DFT results

Ni<sub>2</sub>CoMo<sub>3</sub>Si<sub>3</sub>(100) surface (space group Imm2) (5.5 Å thick) was studied in DFT (PBEsol), where its surface energy per unit area equals 2.15 J m-2.
InTi(100) surface (space group Pmma) (9.7 Å thick) was studied in r2SCAN+SOC, where its surface energy per unit area equals 1.17 J m-2.
The (010) surface of FeNiSe4 (space group P21/c) (11.6 Å film) was studied in MACE-MPA-0 (machine-learned potential), where its surface energy per unit area equals 0.45 J m-2.
dinickel silicide(10-10) surface (space group P-62m) (11.1 Å thick) was studied in DFT (PBEsol), where its surface energy per unit area equals 2.38 J m-2.
Within DFT (r2SCAN), ordered Hg<sub>0.5</sub>Zn<sub>0.5</sub>Te(100) surface (space group Pna2<sub>1</sub>) (11.5 Å thick) is found to have a surface energy per unit area of 0.19 J m-2.
AlHg<sub>2</sub>AgS<sub>4</sub>(100) surface (space group I-42m) (8.6 Å thick) was studied in DFT (LDA) (remark: doubtful: it includes the strain energy of another functional's geometry), where its surface energy per unit area equals 0.54 J m-2.
Within DFT (PBEsol), the (10-10) surface of HfPtGe (space group P-62m) (11.6 Å film) is found to have a surface energy per unit area of 2.34 J m-2.
Within DFT (r2SCAN), the (110) surface of Sc2InAlN4 (space group P4mm) (6.7 Å film) is found to have a surface energy per unit area of 1.03 J m-2.
Within r2SCAN+rVV10, AcSCl(110) surface (space group F-43m) (17.2 Å thick) is found to have a surface energy per unit area of 0.63 J m-2.
BiAuCaSe<sub>3</sub>(010) surface (space group P2<sub>1</sub>/m) (8.1 Å thick) was studied in SCAN+rVV10 (remark: doubtful: it includes the strain energy of another functional's geometry), where its surface energy per unit area equals 0.51 J m-2.
Within PET-MAD-S 1.6 (machine-learned potential), the (010) surface of Mg3SeTe2 (space group Cc) (6.7 Å film) is found to have a surface energy per unit area of 0.47 J m-2.
Within r2SCAN+SOC, GaFrP(100) surface (space group Immm) (7.7 Å thick) (remark: doubtful: it includes the strain energy of another functional's geometry) is found to have a surface energy per unit area of 0.67 J m-2.
IrNaRb<sub>2</sub>Br<sub>6</sub>(10-10) surface (space group P-3m1) (19.1 Å thick) was studied in DFT (PBEsol), where its surface energy per unit area equals 0.09 J m-2.
Within DFT (PBEsol), In<sub>3</sub>Ni(100) surface (space group P4<sub>2</sub>/mnm) (10.1 Å thick) is found to have a surface energy per unit area of 0.85 J m-2.
Within EAM (force field), Cu<sub>7</sub>Ag<sub>2</sub>(001) surface (space group Immm) (12.5 Å thick) is found to have a surface energy per unit area of 0.97 J m-2.
HfSc<sub>5</sub>N<sub>4</sub>(100) surface (space group C2/m) (13.4 Å thick) was studied in SG4 (remark: doubtful: it includes the strain energy of another functional's geometry), where its surface energy per unit area equals 1.25 J m-2.